Computed values

HSE06 predicts that YAgSnTe3 [P2_1/m] has a computed band gap of 1.23 eV.